{"compound": "Ti₈C₂N₃", "space_group": "C2/m, No. 12", "system": "dilute Cr solute", "method": "PBEsol", "solution energy of Cr on the Ti site [eV]": 1.26, "enthalpy of solution of Cr substituting for Ti at the solubility limit [eV]": 1.26, "ΔV per Cr-for-Ti substitution [Å3]": -4.1}
{"compound": "C49 TiSi2", "space_group": "Cmcm", "system": "dilute Cr solute", "method": "PBEsol", "solution energy of Cr on the Ti site [eV]": 0.00, "enthalpy of solution of Cr substituting for Ti at the solubility limit [eV]": 1.45, "ΔV per Cr-for-Ti substitution [Å3]": -4.8}
{"compound": "alpha-Ti", "space_group": "P63/mmc", "system": "dilute Cr solute", "method": "r²SCAN", "solution energy of Cr on the Ti site [eV]": 0.62, "enthalpy of solution of Cr substituting for Ti at the solubility limit [eV]": 0.62, "ΔV per Cr-for-Ti substitution [Å3]": -2.0}
{"compound": "Ti₅Al₂C₃ MAX phase", "system": "dilute Cr solute", "method": "PBEsol", "solution energy of Cr on the Ti site [eV]": 0.36, "enthalpy of solution of Cr substituting for Ti at the solubility limit [eV]": 0.40, "ΔV per Cr-for-Ti substitution [Å3]": -5.7}